Simulation summary

We ran r²SCAN+rVV10 on a shorted capacitor of tetragonal (P42/nmc) Hf0.5Zr0.5O2 (100) between W(110) electrodes (8 cation planes thick, ordered alloy, clamped to the polar phase's lattice, pseudocubic indices, fourfold axis in the plane along the polar phase's long axis, bcc W strained to fit the film, abrupt single-domain model, at the wider of its two interfaces) (remark: not checked against measurements) and found that its areal density of contacts from the film's Hf to the electrode's W is 15.1 per nm², its shortest length of contacts from the film's Hf to the electrode's W is 2.96 Å and its mean length of contacts from the film's Hf to the electrode's W is 3.42 Å.